Computed values

r²SCAN+rVV10 predicts that the etch step (*NH)(*O)2SiF + HCl(g) → (*NH)(*O)SiClF + *OH (HCl breaking the Si-O back bond; NH in place of one of the site's O neighbours) on hydroxylated α-cristobalite SiO₂(101) (4.9 OH/nm², single silanols) (in-plane cell area of 1.63 nm²) (remark: so low a frequency is only rough) has a lower limit of the transition-state imaginary vibrational frequency of 103 cm^-1.

r²SCAN+rVV10 predicts that the etch step (*Ge)(*Si)Ge(OH)2 + H2O(g) + H2O(g) → (*Si)Ge(OH)3 + *GeH + H2O(g) (H2O breaking the Ge-Ge back bond, with a second H2O as the proton's relay; once the site has reacted with 1 H2O) on Si₀.₅Ge₀.₅(100)(2×1) with two H per dimer (one on each atom) (at the Ge coordinated before reaction to two O (1.79, 1.80 Å), one Si (2.40 Å) and one Ge (2.44 Å), the 2.44 Å bond breaking, 1.22 nm² cell) (remark: one random arrangement of the alloy) has a lower limit of the transition-state imaginary vibrational frequency of 798 cm^-1.

r²SCAN+rVV10 predicts that the etch step CF3I(g) → CF2 (on 1 Al) + F (on 1 Al) + I (on 1 Al), where the CF2 is held only through its F, with no bond from its C to the surface (CF3I breaking its C-I bond) on clean AlN(10-10) surface (in-plane cell area of 0.93 nm²) (remark: so low a frequency is only rough) has a lower limit of the transition-state imaginary vibrational frequency of 159 cm^-1.